Computed values

ScAu in Pnma, orthorhombic by r²SCAN → V_zz at the Au nucleus 21.9 ×10²¹ V/m², asymmetry parameter η of the Au EFG tensor 0.67
LaIrPdSi2 in I-4m2, tetragonal by r²SCAN → V_zz at the Si nucleus -1.93 ×10²¹ V/m²
Sr4AuGa3 in Pmm2, orthorhombic by r²SCAN → V_zz at the Au nucleus -22.9 ×10²¹ V/m², asymmetry parameter η of the Au EFG tensor 0.22, abs(C_Q) for Au 303 MHz, highest nuclear quadrupole resonance frequency of gold 153 MHz
HgCrMoF6 in P-31c by r2SCAN+U → V_zz at the Hg nucleus -1.41 ×10²¹ V/m², asymmetry parameter η of the Hg EFG tensor 0.00, abs(C_Q) for Hg 13.2 MHz, highest nuclear quadrupole resonance frequency of mercury 6.60 MHz